Calculations on Sr12Al14O33 (I-4) with DFT-r2SCAN (remark: has imaginary modes; without LO-TO splitting) yield a top optical phonon of 916 cm-1.